r2SCAN+rVV10 predicts that the (021) surface plane of TaNbB (Cmcm, No. 63) has a work function φ of 4.30 eV.
r2SCAN's bands fitted to HSE06's (with spin-orbit coupling) predicts that ordered Cu2Cd0.5Zn0.5SnS4 (P-42m, No. 111) has an E_CBM − E_VBM of the bands used (HSE06+SOC) of 1.13 eV.
perturbation theory (r2SCAN) gives SiTeS (P21/c, No. 14) an ε_inf specified in the AMSET settings of 5.1.
DFT (r2SCAN) gives Gd2ScNbO7 (Imma, No. 74) a lowest optical phonon frequency of -31 1/cm.
r2SCAN+U predicts that NiMnSb2O6 (C2/c, No. 15) has a crystallographic density D_x of 6.34 g/cm^3 and an energy above the lowest-energy combination of other phases of 198 meV/atom.
r2SCAN, with independent particles predicts that RuP (Pnma) has a film extinction coefficient at 365 nm of 2.28 and a n_film(365 nm) of 3.33.
DFT-PBEsol gives SmThN2 (R-3m) a crystallographic density D_x of 10.42 g/cm^3, an energy above the lowest-energy combination of other phases of 4 meV/atom and a total DOS at the Fermi energy of 0.29 per eV per atom.
DFT (r2SCAN) predicts that Al2GeTe (I-42d, No. 122) has a γ_min for Γ-point modes with ω > 50 cm⁻¹ of -1.35, a Grüneisen constant of the highest-wavenumber vibration at the Brillouin zone centre of 1.13, a pressure coefficient of the highest zone-center phonon frequency of 7.46 cm⁻¹ per GPa, a highest Γ-point phonon frequency without LO–TO splitting of 387 1/cm, a pressure coefficient of the highest-frequency Raman mode of 7.46 cm⁻¹ per GPa and a hydrostatic bulk modulus of 58 GPa.
HSE06 with spin-orbit coupling where it matters, over all directions gives ordered In0.5Al0.5Te (I4/mcm, No. 140) an electron effective mass of 0.41 m_e.
Boltzmann equation in the hybrid HSE06, with Ag's mass set to 197 predicts that Ag3SnP7 (P21/m, No. 11) (temperature: 300, mass of: Ag, mass: 197.0) has an average lattice thermal conductivity at 300 K from the Boltzmann transport equation (HSE06, mass of one element changed) of 2.17 W/(m·K), a lattice thermal conductivity along the most conductive direction at 300 K from the Boltzmann transport equation (HSE06, atomic mass of one element changed) of 2.52 W/(m·K), a lattice thermal conductivity along the least conductive direction at 300 K (BTE, HSE06, atomic mass of one element changed) of 1.95 W/(m·K), a κ_ph along the most conductive direction divided by κ_ph along the least conductive at 300 K (Peierls–Boltzmann equation, HSE06, one element's mass artificially changed) of 1.29, a directionally averaged lattice thermal conductivity of the isotopically pure crystal at 300 K from the Boltzmann transport equation using HSE06, with an altered atomic mass for one element of 2.18 W/(m·K) and an average fractional linewidth Γ/ω at T = 300 K from the HSE06 phonon BTE with a fictitious mass for one atomic species of 1.65 %.
r2SCAN+U predicts that Fe2P3O10 (P21/m, No. 11) has a bulk modulus K of 111 GPa.
isotropic Eliashberg theory in r2SCAN gives Mo3Si4 (I4/mmm) an isotropic Migdal–Eliashberg critical temperature of 0.0 K.
DFT (r2SCAN) gives ordered InAs0.25P0.75 (I-42m, No. 121) a formation energy per atom of -0.38 eV per atom.
Meep, on r2SCAN with the gap of HSE06 gives Ni3(PO4)(P2O7) (P21/c, No. 14) an extinction ratio of the wire grid at 365 nm of 2.4 dB and a wire grid polarizer transmission (365 nm) of 83 %.
DFT (r2SCAN) gives Al2Si2O7 (C2/c, No. 15) a shear modulus of elasticity of 88 GPa and a Young modulus of 220 GPa.
r2SCAN+rVV10 predicts that CaCu2S2 (P-3m1, No. 164) has a bulk modulus K of 87 GPa.
perturbation theory (r2SCAN) gives kesterite Ag2ZnSnTe4 an ε_inf specified in the AMSET settings of 11.2.
DFT (r2SCAN) predicts that TiTaN (P4/nmm, No. 129) has an average interband ε_2 from 800 to 2500 nm of 44.0, a ⟨σ_abs⟩/V over the 700–1350 nm band for a small sphere in H₂O of 3.9 μm² per μm³ and a ⟨σ_abs⟩/V over the 400–700 nm band for a small sphere in H₂O of 17.2 μm² per μm³.
DFT (r2SCAN) predicts that ordered LiSn0.5Ge0.5S2 (Cm, No. 8) has a calculated bandgap energy of 2.24 eV.
In experiments on MnO2 (I4/m), the thermal conductivity is 0.65 W/(m K) (α, 300 K, n-type, hydrothermally synthesized sample). Boltzmann equation in r2SCAN+U predicts that hollandite-type manganese dioxide (remark: without scattering by spins) has a κ_L,max/κ_L,min (r2SCAN+U, 300 K) of 3.09, a lattice thermal conductivity along the least conductive direction at 300 K (r2SCAN+U) of 35.97 W/(m·K) and a κ_l,avg (300 K, phonon BTE, r2SCAN+U) of 61.02 W/(m·K).
hybrid DFT (HSE06) gives ordered Mg0.5Zn0.5O (Pna21, No. 33) (temperature: 300) a BTE-calculated κ_latt in the direction of easiest heat flow at 300 K (DFT-HSE06) of 29.53 W/(m·K), a κ_L,avg (300 K, isotopically pure, BTE, HSE06) of 29.08 W/(m·K), a relative weight of the four-phonon channel in the scattering of phonons that carry heat, from HSE06-based Boltzmann transport at 300 K of 4.6 %, a mean free path above which phonons carry half of the heat at 300 K (Boltzmann transport, HSE06) of 171.6 nm, a lattice thermal conductivity along the a axis at 300 K from the Boltzmann transport equation with HSE06 of 26.25 W/(m·K) and a lattice thermal conductivity along the b axis at 300 K from the Boltzmann transport equation with HSE06 of 26.83 W/(m·K).
DFT (r2SCAN) predicts that Tb3Ga8 (Immm, No. 71) has a V/N of 19.9 Å³ per atom.
r2SCAN+rVV10 predicts that HfSnO4 (P2/c, No. 13) has a conduction-band density of states effective mass of 0.50 m_e, a hole density-of-states effective mass of 4.39 m_e, a minimum energy separation to the next conduction band for states near the CBM of 1.11 eV, a lightest principal electron mass of 0.40 m_e, a maximum directional electron effective mass of 0.91 m_e and an abs(E_c↑ − E_c↓) of 0.00 eV.
In experiments on RaF2 (Fm-3m), the density is 6.7 g/cm³ (cubic, 298 K). r2SCAN+rVV10 predicts that fluorite-type radium fluoride has a crystallographic density D_x of 6.83 g/cm^3, an energy above the lowest-energy combination of other phases of -811 meV/atom and a cohesive energy E_c of 5.26 eV per atom.
hybrid DFT (HSE06) gives Na4CuO3 (Cc, No. 9) (remark: without scattering by spins) a lattice thermal conductivity along the a axis at 300 K from the Boltzmann transport equation with HSE06 of 1.14 W/(m·K), a lattice thermal conductivity along the b axis at 300 K from the Boltzmann transport equation with HSE06 of 1.22 W/(m·K), a HSE06 lattice thermal conductivity κ_lat in the c direction at 300 K from the phonon Boltzmann equation of 1.28 W/(m·K), a κ_L,avg (300 K, isotopically pure, BTE, HSE06) of 1.23 W/(m·K) and a BTE-calculated κ_latt in the direction of easiest heat flow at 300 K (DFT-HSE06) of 1.33 W/(m·K).
DFT (r2SCAN) predicts that Sr3Ga (P63/m, No. 176) has a crystallographic density D_x of 3.44 g/cm^3, an energy above the lowest-energy combination of other phases of 14 meV/atom, a cohesive energy E_c of 2.30 eV per atom and a total DOS at the Fermi energy of 0.45 per eV per atom.
In experiments on Bi2GeTe4 (R-3m), the band gap is 0.2 eV (0 K). hybrid DFT (HSE06) gives Bi2GeTe4 (R-3m, No. 166) a calculated bandgap energy of 0.89 eV.
hybrid DFT (HSE06) gives Tb3AlS6 (Cmc21, No. 36) (remark: 4f levels left out) a calculated bandgap energy of 3.11 eV.
r2SCAN+rVV10 predicts that Ge5Te6 (R-3m) has a magnetic moment per atom of 0.00 μ_B/atom.
DFT (r2SCAN) gives hexagonal strontium aluminate (P63, No. 173) a phonon thermal conductivity κ_ph in the direction where it is highest, from the Boltzmann equation with r2SCAN at 300 K of 1.99 W/(m·K).
ensemble Monte Carlo (on r2SCAN's valleys corrected by HSE06) predicts that Li2SiS3 (Cmc21, No. 36) (remark: with couplings borrowed from higher states) has an electron drift velocity under an applied field of 100 kV/cm of 0.42 10⁷ cm/s.
AMSET without the carriers' screening of phonons (r2SCAN's bands fitted to HSE06's, with spin-orbit coupling) gives Ag2MgSiSe4 (I-4, No. 82) a ratio of POP to total scattering rate for electrons in the pristine crystal at T = 600 K of 89 %, an AMSET n-type PF_best/PF_worst at 600 K and the optimal doping for the best axis of 1.0, an AMSET power factor at 600 K and optimal electron doping along the most favourable axis of 4.3 μW/(cm K²), an electron conductivity σ_n at 600 K (10¹⁹ electrons/cm³, AMSET) of 121 S/cm and an electron mobility at n = 10¹⁹ cm⁻³ and 600 K (AMSET) of 75 cm²/(V s).